DFT results

Formula, Case, Functional, Remark, Mean harmonic wavenumber weighted by IR intensity [cm^-1]
otherwise H-covered Si(001)-2×1, "band of the antisymmetric Sn-H stretch of SnH3 bonded to Ge (2 modes per cell) at the reacting site after the step SnH4(g) → SnH3* + H* (at the two atoms of one dimer (bare Ge and bare Ge)), 2.4 nm² cell", PBEsol, the product may have lower forms, 1870